Computed values

Compound; Case; Functional; Nearest-neighbour Al–S distance, charge state +3 [Å]
rhombohedral MoS₂; point defect Alᵢ; DFT-HSE06; 2.38